Computed values

We ran HSE06 on r²SCAN geometries on an O atom (bonded to 3 Ga; 2.90 Å from the defect) at an O vacancy holding one H (charge -1; as H on metal; the missing O was bonded to 2 Ga and 1 Zn; nearest metals Zn at 1.6 Å, Ga at 1.7 Å, Ga at 1.9 Å, Ga at 3.2 Å and Ga at 3.2 Å) in amorphous InGaZnO_x (In/Ga/Zn molar ratio 1/4/1) (remark: such values missed their lab check; a learned potential made the glass; metals trap two of the electrons, and in HSE06 such forms are almost never as stable as charge +1) and found that its quadrupole coupling C_Q of ¹⁷O is 4.38 MHz.
When an O atom (bonded to 2 In and 1 Ga at 1.84 to 2.18 Å) in amorphous oxide of In and Ga in the atomic ratio 1:2 (defect-free quenched configuration #8) is calculated with LAK on r²SCAN geometries (remark: such values missed their lab check; a learned potential made the glass), the quadrupole coupling C_Q of ¹⁷O is 5.49 MHz.
When an O atom (bonded to 2 Ga and 2 Zn; 3.16 Å from the defect) at an O vacancy holding one H (charge +1; as H on metal; the missing O was bonded to 1 In, 1 Ga and 2 Zn; nearest metals Zn at 1.9 Å, Zn at 2.0 Å, Ga at 2.4 Å, In at 2.4 Å and Zn at 2.9 Å) in amorphous InGaZnO_x (In/Ga/Zn molar ratio 1/3/6) is calculated with HSE06 on r²SCAN geometries (remark: such values missed their lab check; a learned potential made the glass), the quadrupole coupling C_Q of ¹⁷O is 3.88 MHz.
We ran LAK on r²SCAN geometries on an O atom (neighbours In at 2.14 Å (which has 6 O), In at 2.17 Å (5 O), In at 2.20 Å (6 O), Zn at 2.38 Å (5 O); 2.68 Å from the defect) at interstitial H (charge -1; as H on metal; nearest metals Zn at 1.7 Å, In at 1.9 Å, Zn at 2.6 Å, In at 3.2 Å and In at 3.3 Å) in amorphous In-Ga-Zn oxide (In:Ga:Zn = 5:1:3) (remark: such values missed their lab check; a learned potential made the glass; usually not the lowest form at this charge; includes a lasting rearrangement of the glass) and found that its quadrupole coupling C_Q of ¹⁷O is 3.60 MHz and its field-gradient asymmetry η is 0.54.
When an O atom (bonded to 3 In and 1 Zn at 1.98 to 2.26 Å) in amorphous oxide of In and Zn in the atomic ratio 2:1 (defect-free quenched configuration #3) is calculated with r²SCAN with semicore states (remark: such values missed their lab check; a learned potential made the glass), the quadrupole coupling C_Q of ¹⁷O is 1.68 MHz.
When an O atom (bonded to 1 In and 3 Zn; 3.19 Å from the defect) at an O vacancy (charge 0; the missing O was bonded to 1 In and 2 Zn; nearest metals Zn at 1.4 Å, Zn at 1.7 Å, In at 1.9 Å, Zn at 3.4 Å and Zn at 3.5 Å) in amorphous oxide of In and Zn in the atomic ratio 1:1 is calculated with LAK on r²SCAN geometries (remark: such values missed their lab check; a learned potential made the glass), the quadrupole coupling C_Q of ¹⁷O is -2.66 MHz.
When an O atom (bonded to 2 In and 1 Zn; 3.46 Å from the defect) at an O vacancy holding one H (charge -1; as H on metal; the missing O was bonded to 2 In and 2 Zn; nearest metals In at 1.7 Å, Zn at 1.9 Å, In at 2.1 Å, Zn at 2.4 Å and Ga at 3.4 Å) in amorphous InGaZnO4 cooled from the melt at 3 K/ps is calculated with HSE06 on r²SCAN geometries (remark: such values missed their lab check; a learned potential made the glass; it may ionize in a larger cell; metals trap two of the electrons, and in HSE06 such forms are almost never as stable as charge +1), the quadrupole coupling C_Q of ¹⁷O is 5.98 MHz.
When an O atom (neighbours In at 2.03 Å (which has 5 O), In at 2.07 Å (5 O), In at 2.13 Å (5 O); 3.86 Å from the defect) at an O vacancy with one H 2.3 Å away (charge -1; as H on metal; the missing O was bonded to 1 In and 2 Zn; the metals nearest to the vacant site are Zn at 1.5 Å, Zn at 1.6 Å, In at 1.8 Å, In at 3.0 Å and In at 3.7 Å) in amorphous In-Zn oxide (In:Zn = 5:1) is calculated with r²SCAN (remark: such values missed their lab check; a learned potential made the glass; it may ionize in a larger cell; metals trap two of the electrons, and in HSE06 such forms are almost never as stable as charge +1), the quadrupole coupling C_Q of ¹⁷O is 5.44 MHz and the field-gradient asymmetry η is 0.13.
When an O atom (bonded to 1 In, 2 Ga and 1 Zn at 1.91 to 2.28 Å) in amorphous InGaZnO_x (In/Ga/Zn molar ratio 1/1/4) (defect-free quenched configuration #6) is calculated with r²SCAN with semicore states (remark: such values missed their lab check; a learned potential made the glass), the quadrupole coupling C_Q of ¹⁷O is 2.50 MHz.
When an O atom (bonded to 2 Ga and 1 Zn at 1.82 to 2.00 Å) in amorphous Ga-Zn oxide (Ga:Zn = 1:5) (defect-free, quenched sample 7) is calculated with LAK on r²SCAN geometries (remark: such values missed their lab check; a learned potential made the glass), the quadrupole coupling C_Q of ¹⁷O is 4.44 MHz.
We ran LAK on r²SCAN geometries on an O atom (bonded to 2 In and 1 Ga at 1.82 to 2.15 Å) in amorphous oxide of In and Ga in the atomic ratio 3:1 (defect-free quenched configuration #6) (remark: such values missed their lab check; a learned potential made the glass) and found that its quadrupole coupling C_Q of ¹⁷O is 5.08 MHz.
We ran HSE06 on r²SCAN geometries on an O atom (bonded to 2 In and 1 Ga; 3.08 Å from the defect) at an O vacancy holding two H (charge 0; as two H on metals; the missing O was bonded to 1 In, 1 Ga and 1 Zn; nearest metals Ga at 1.7 Å, Zn at 2.1 Å, In at 2.2 Å, Zn at 3.4 Å and Ga at 3.5 Å) in amorphous In-Ga-Zn oxide (In:Ga:Zn = 2:1:2) (remark: such values missed their lab check; a learned potential made the glass) and found that its quadrupole coupling C_Q of ¹⁷O is 4.57 MHz.